Computed values

PBEsol on rescaled r2SCAN geometries predicts that a freestanding 0.46-nm-thick (112)-oriented thin film of Al3Ti in I4/mmm (D022 structure, 2 atomic layers, 300 K, current along [1-10]) (remark: not checked against measurements; functionals differ widely on its moments) has a ballistic conductance per width of 2.28 G₀/nm, a ballistic conductance per cross-sectional area of 0.387 ×10¹⁵ S/m², a ratio to the bulk's ballistic conductance per area of 0.791 and a ratio to the bulk's conductivity (at the same constant relaxation time) of 0.559.

HSE06 on r2SCAN geometries predicts that GaN (P63mc) with O on 2.78% of the N sites (1.2×10²¹ cm⁻³) (periodic array of neutral dopants, at the undoped r2SCAN lattice, no spin-orbit coupling) (remark: not checked against measurements) has a Fermi level above the conduction band edge (undoped host with as many electrons in jellium) of 1.370 eV.

PBE0-D3(BJ)//ωB97X-D3(BJ) gives the gas-phase ion-pair formation e⁻ + TeMe(CF3) → TeMe⁺ + CF3⁻ + e⁻ (remark: not checked against measurements) a thermochemical threshold energy at 0 K of 8.98 eV.

r2SCAN on HSE06 geometries gives F_{O}–N_{O} in bixbyite In2O3 (charge +1, spin 1/2, about C1 symmetry, nucleus: F with 4 In at 2.28 to 2.37 Å, part of the defect, 2.72 Å from the atom with the most spin) a net spin on the atom (in its Voronoi cell) of 0.014 electrons.

LDA predicts that two-layer HfS2 with antiparallel alignment and atomic planes ordered AbC AcB from bottom to top (vertical pressure P_z = 4 GPa, site labels in bottom-up order, uppercase anions) (remark: not checked against measurements) has an interlayer spacing between the facing atomic planes of 2.574 Å, an electrostatic potential step (vacuum above minus below) of 62.4 mV, an interlayer shear mode of rigid layers of 22.1 cm-1, an interlayer breathing mode of rigid layers of 54.7 cm-1 and a mean electrostatic potential at the upper layer's atoms minus the lower's of 42.3 mV.

r2SCAN predicts that Pb on Si's site in alpha-quartz SiO2 in P3221 (in its lowest form at each charge) (remark: a doubtful state; not checked against measurements) has a transition level above valence band (-1/-2) of 4.14 eV, a pressure coefficient of the transition level's height above the valence band (-1/-2) of -3 meV/GPa and a pressure coefficient of the transition level's depth below the conduction band (-1/-2) of 96 meV/GPa.

PBE0-D3(BJ)//ωB97X-D3(BJ) gives the gas-phase dissociative electron attachment e⁻ + GaMe2(NiPr2) → GaMe2⁻ + NiPr2 (remark: not checked against measurements) a thermochemical threshold energy at 0 K of 2.30 eV.

HISS predicts that oxygen-vacancy–hydrogen complex near the interface of an amorphous HfO2 film on amorphous In3GaZn2O8 (z = 0.5 Å into amorphous In3GaZn2O8, with z = 0 at interface 2) (remark: one site in one model; the defect moves or rebonds away from this site; a lower structure may be missing; not checked against measurements) has a binding energy (positive if bound) relative to a free H atom (Fermi level at the CBM of amorphous In3GaZn2O8) of 2.14 eV.

r2SCAN+rVV10 predicts that the ligand transfer O* + CCl4 → O-CCl3* + Cl*, which hands Cl to a top Al atom (originally bonded to 3 O) on bare alpha-Al2O3(0001) (1.37 nm² supercell) (remark: not checked against measurements; other bonds change too; the saddle may be that of another motion) has a reverse barrier of 2.61 eV.

r2SCAN gives nitrogen substituting for oxygen in amorphous indium gallium zinc oxide (In:Ga:Zn = 3:1:1) (in place of an O atom that was bonded to Zn at 1.91 and 1.94 Å and In at 2.10 Å, Fermi level at the bottom of the conduction band, with 1/2 N2 and 1/2 O2 as references) (remark: a learned potential made the glass; not checked against measurements, and a related check on crystals missed; one site in one model; may include the glass's own relaxation; in a larger cell the conduction band may take its electrons) a formation energy (charge -1) of 4.45 eV.

r2SCAN gives fluorine substituting for oxygen in amorphous indium gallium zinc oxide (In:Ga:Zn = 1:1:2) (in place of an O atom that was bonded to Ga at 1.80 and 1.88 Å and Zn at 1.96 Å, Fermi level at the bottom of the conduction band, with 1/2 F2 and 1/2 O2 as references) (remark: a learned potential made the glass; not checked against measurements; one site in one model) a formation energy (charge +1) of -0.31 eV.

PBEsol gives Gd- and Ta-codoped o-Hf0.5Zr0.5O2 (Pca2₁), Gd at 6.25% and Ta at 6.25% of the cation sublattice (at zero stress, single quasirandom Hf14Zr14Gd2Ta2O64 supercell without domain walls, tensor axes: 1 long axis, 3 along P (P = 0 in fluorite)) (remark: not checked against measurements) an elastic constant C11 of 363 GPa, an elastic constant C22 of 379 GPa, an elastic constant C33 of 365 GPa, an elastic constant C23 of 127 GPa, an elastic constant C13 of 114 GPa and an elastic constant C12 of 146 GPa.

rev-vdW-DF2 predicts that the band of the antisymmetric N-H stretch of NH2 bonded to Si (one mode per cell) at the reacting site before the step N-MoF5* + N2H4 → N-MoF4(NHNH2)* + HF (earlier: MoF6 binds at N-H and loses F as HF; one surface proton had also moved) on β-Si3N4(0001) with 6.0 NH2 and 6.0 NH per nm² (1.5 nm² cell) (remark: such values missed their lab check in r2SCAN+rVV10) has a harmonic wavenumber of 3485 cm-1.

LAK on r2SCAN geometries gives a Zn atom (bonded to 4 O; 3.30 Å from the defect) at an O vacancy holding two H (charge +2; as one H on metal and a hydroxyl; the missing O was bonded to 1 In and 3 Zn; nearest metals Zn at 1.9 Å, Zn at 2.2 Å, In at 2.3 Å, Zn at 2.8 Å and Zn at 3.1 Å) in In-Zn-O in the amorphous phase (In:Zn at. ratio 1:5) (remark: such values missed their lab check; a learned potential made the glass) a quadrupole coupling C_Q of ⁶⁷Zn of 25.9 MHz.

transition-state theory on ωB97M-V//r2SCAN+rVV10 predicts that benzoic acid adsorbed on amorphous HfO2 with 6.7 OH/nm² (1.19 nm² supercell, gas pressure 10 Pa) (remark: not checked against measurements; one patch of a glass that a learned potential made) has a log10 of the equilibrium fractional coverage by the intact molecule, ignoring reactions (250 °C) of 0.0.

ωB97X-D3(BJ) gives gaseous ZrBr3⁻ (triplet, anion of: zirconium tribromide) (remark: a ground state's spin is unsure) a Hirshfeld charge on the Zr atom of 0.09 e, a least positive Hirshfeld charge on one Br atom of -0.39 e, a most positive Hirshfeld charge on one Br atom of -0.34 e, a Hirshfeld spin population on the Zr atom of 1.81, a lowest Hirshfeld spin population on one Br atom of 0.04 and a highest Hirshfeld spin population on one Br atom of 0.09.

HSE06 gives P_{Y} in yttrium aluminum garnet (Y3Al5O12) (remark: the host's gap may be too narrow) a transition level above valence band (+2/0) of 2.86 eV and a transition level below conduction band (+2/0) of 3.44 eV.

RPBE//rev-vdW-DF2 predicts that Pt adatoms on the Si-terminated (011) surface of PtSi (axes b < a < c) (supercell area of 1.58 nm²) (remark: not checked against measurements; the surface itself rearranges; at best metastable in rev-vdW-DF2; may be far too high, as forms that rebuild the surface were set aside) has a mean formation energy per adsorbate (12.7 per nm², against Pt(s)) of -0.18 eV.

r2SCAN gives a freestanding 2.28-nm-thick (111)-oriented thin film of Mo in Im-3m (25 atomic layers thick, [10-1] transport at 300 K, states projected onto atom-centered spheres) a share of the ballistic conductance (layer 7 from the top) of 3.2 %, a share of the ballistic conductance (layer 8 from the top) of 4.3 %, a share of the ballistic conductance (layer 9 from the top) of 3.5 %, a share of the ballistic conductance (layer 10 from the top) of 4.5 %, a share of the ballistic conductance (layer 11 from the top) of 3.8 % and a share of the ballistic conductance (layer 12 from the top) of 4.2 %.

ωB97M(2)//PBE0-D3(BJ) predicts that the gas-phase reaction Zr(OH)3 → Zr(OH)2 + OH (remark: not checked against measurements; a ground state's spin is unsure) has a bond dissociation enthalpy at 298 K of 559.0 kJ/mol.

rev-vdW-DF2 with HSE06 band edges gives Si_{N} in anosovite-type Ta3N5 (8f position, 4-fold Ta coordination at mean distance 2.12 Å, μ_i set to the elemental phases) (remark: a lower state may be missing; an unsure finite-size correction; not checked against measurements) a formation energy with Fermi level in mid gap of 0.01 eV and a most stable charge with Fermi level in mid gap of 7 e.

transition-state theory on rev-vdW-DF2//r2SCAN+rVV10 predicts that RuO4 adsorbed on a full inhibitor layer of hexafluoroacetylacetone (enol) (bound by Hhfac → C5HO2F6* + ½ H2; 2.7 per nm²) on clean Cu(111) surface (1.48 nm² supercell, gas pressure 10 Pa) (remark: not checked against measurements; the inhibitors move aside, over an unknown barrier; with estimated vibrations) has a log10 of the equilibrium fractional coverage by the intact molecule, ignoring reactions (250 °C) of 0.0.

PBEsol gives Sc-doped wurtzite AlN with Sc on 41.7% of cation sites ((0001) growth plane, -2% biaxial strain, one quasi-random Al28Sc20N48 simulation cell, free of domain walls) (remark: not checked against measurements) an elastic constant C11 of 294 GPa, an elastic constant C12 of 156 GPa, an elastic constant C13 of 139 GPa, an elastic constant C33 of 201 GPa and an elastic constant C44 of 81 GPa.

PBE0-D3(BJ)//ωB97X-D3(BJ) predicts that the gas-phase dissociative electron attachment e⁻ + CoEt(CO)3 → CoEt(CO)2⁻ (rearranged) + CO (remark: not checked against measurements; the double hybrid and the other functionals disagree) has a thermochemical threshold energy at 0 K of 0.13 eV.